PET-OMat-S (machine-learned potential) gives a Mo_Ti center in CsCl-type CoTi (1 out of 16) an energy of substitution of 1.1 eV.
PBEsol gives C₅Ta₃W₂(010) (Immm, No. 71) (t_film = 8.8 Å) a near-Fermi-level density of states (DOS, window half-width ≈ 0.2 eV) of 0.420 states/eV per atom.
HISS gives Al₂CTa₃(001) (P4₁32, No. 213) (t_film = 3.5 Å) an electron work function of 4.1 eV.
HSEsol gives CsH₅K₄(100) (C2/m, No. 12) (t_film = 11.7 Å) a theoretical bandgap of 3.4 eV.
HSE06 predicts that Sn substituting for Al in ScAl2N3 (I-4m2) (1 in 10) (remark: doubtful) has a net spin magnetization integrated over the cell of 0.000 Bohr magnetons and a largest local magnetic moment (spin contribution) of 0.000 Bohr magnetons.
PBEsol predicts that CdCl₄Na₂ (Cmmm, No. 65) has a B_0 of 18 GPa.
GW (G0W0 from r²SCAN) predicts that a neutral He interstitial in Al2TaNbO8 (Cm) (36-atom cell) has a theoretical max. energy gap near E_F of 5.972 eV and a theoretical energy gap between occupied and unoccupied states of 5.972 eV.
r²SCAN+SOC gives a Hg_Pd center in A15 PdTi₃ (1 out of 8) an energy of substitution of 0.5 eV.